Relaxed structures from a DFT study of the gas-phase protolysis Hf(OH)3I + H2O → Hf(OH)4 + HI

They can include metastable forms and fragments. Learned potentials proposed many of the starting structures.

The reactants' complex (5 H, 1 Hf, 1 I and 4 O atoms, singlet), relaxed in ωB97X-D3(BJ):
11
pbc="F F F"
Hf -0.302 0.073 -0.249
I 0.894 -0.799 -2.595
O -1.393 1.45 -1.011
H -1.864 2.073 -1.559
O -1.559 -1.148 0.552
H -2.442 -1.407 0.806
O 0.734 1.161 1.054
H 0.575 2.079 1.288
O 1.428 -1.279 0.631
H 2.022 -1.593 -0.067
H 1.907 -0.611 1.149
